First-principles data

According to rSCAN, Pt6SiGe2 (P-6) has a mean density of states in a window of roughly ±0.4 eV centred on E_F of 0.199 states/eV per atom.
At the DFT (PBE) level, a 2D slab of SnHfS₂Se₂ (remark: doubtful) shows a mean density of states in a window of roughly ±0.4 eV centred on E_F of 0.146 states/eV per atom.